PBE+D3(BJ) predicts that Cl substituting for S in In2Ga2SSe3 (space group P3m1) (1 in 4) has a substitution energy of 0.62 eV.
optB88-vdW gives the point defect Re_W in D019 WIr3 (1 in 6) (remark: doubtful: it includes the strain energy of another functional's geometry) a substitution energy of 0.89 eV.
PBEsol predicts that the point defect Mg_Hg in LiAc4HgGe2 (space group R-3m) (1 in 4) has a substitution energy of 1.10 eV.
PET-OMAD-S (machine-learned potential) predicts that Ga substituting for Al in θ-Al2Cu (space group I4/mcm) (1 in 16) has a substitution energy of 0.13 eV.
PBE gives the point defect Sb_Ge in ordered Si0.5Ge0.5 (space group Imm2) (1 in 16) a substitution energy of 0.76 eV.
PBE gives Pb substituting for Co in layered LiCoO2 (space group R-3m) (under +2% of biaxial strain in the (0001) plane, 1 in 13) a substitution energy of 3.07 eV.
PBE gives the point defect Ru_Co in CoNiAl2 (space group P4/mmm) (1 in 8) (remark: doubtful: it includes the strain energy of another functional's geometry) a substitution energy of -0.29 eV.
PBE gives the point defect N_O in ruthenium oxide (RuO2) (space group P42/mnm) (1 in 16) (remark: doubtful: it includes the strain energy of another functional's geometry) a substitution energy of 2.26 eV.
PBE+D2 predicts that the point defect P_S in ordered NbS0.5Se1.5 (space group P3m1) (1 in 4) (remark: doubtful: it includes the strain energy of another functional's geometry) has a substitution energy of 1.66 eV.
PET-OMat-S (machine-learned potential) predicts that In substituting for Ga in GaBP2 (space group R3m) (1 in 7) has a substitution energy of 1.32 eV.
PBEsol gives Mg substituting for Cu in Cu2O (space group Pn-3m) (1 in 16) a substitution energy of -1.51 eV.
PBE gives the point defect S_P (site 1 of 2) in Ga3PSb2 (space group P3m1) (1 in 6) a substitution energy of 0.02 eV.